Simulation summary

Formula  Functional  Remark  Computed Tauc gap [eV]  Refractive index at 633 nm
amorphous Zr67Y33 oxide  r2SCAN with HSE06's shift  a learned potential made the glass  5.146  2.115